r²SCAN+rVV10 run on monoclinic Na2NdPmTe4 (space group P2/m) finished: b-axis hole mass mh,b = 0.51 m_0, a-axis hole effective mass = 0.51 m_0, effective mass of holes along c* = 1.4 m_0
r²SCAN+rVV10 run on triclinic ZrSeSBr2 (space group P-1) finished: hole mass 22° off [01−1] = 0.87 m_0, hole mass 10° off [110] = 1.9 m_0, hole mass 19° off [1−1−1] = 6.5 m_0
r²SCAN run on monoclinic TlPdF4 (space group C2/c) finished: valence-band hole effective mass at an angle of 16° to the reciprocal axis c* = 2.8 m_0, valence-band hole effective mass at an angle of 16° to a = 5.1 m_0, b-axis hole mass mh,b = 6.3 m_0
r²SCAN run on K4GeO4 (space group P21/c) finished: b-axis hole mass mh,b = 10 m_0, hole mass 12° off [10−1] = 48 m_0
r²SCAN+U run on orthorhombic NaFePO4 (space group Pnma) finished: a-axis hole effective mass = 11 m_0
r²SCAN+rVV10 run on monoclinic AlHCl4 (space group C2/c) finished: hole effective mass at 11° from the a* axis = 2.5 m_0, hole effective mass at 11° from the c axis = 4.4 m_0, b-axis hole mass mh,b = 29 m_0
r²SCAN+rVV10 run on tetragonal CsLiBr2 (space group P4/nmm) finished: valence-band hole effective mass within the ab plane = 0.59 m_0
r²SCAN run on NaAg4F7 (space group P1) finished: mh* (8° from b) = 5.7 m_0, hole effective mass at 8° from the a* axis = 21 m_0, valence-band hole effective mass at an angle of 4° to the reciprocal axis c* = 34 m_0
r²SCAN run on rhombohedral Tl2ZnSnF6 (space group R-3) finished: valence-band hole effective mass within the ab plane = 1.5 m_0, hole eff. mass (c direction) = 2.1 m_0
r²SCAN+rVV10 run on monoclinic SrAlSb2 (space group C2/c) finished: b-axis hole mass mh,b = 0.39 m_0, a-axis hole effective mass = 0.45 m_0, effective mass of holes along c* = 7.1 m_0
r²SCAN+rVV10 run on C4H6FKN2O6S (space group P-1) finished: hole mass 10° off [101] = 8.3 m_0, hole mass 11° off [1−10] = 31 m_0, hole mass 12° off [11−1] = 35 m_0
r²SCAN+rVV10 run on monoclinic C8H16N2O6 (space group P2_1/c) finished: hole mass 7° off [101] = 9.2 m_0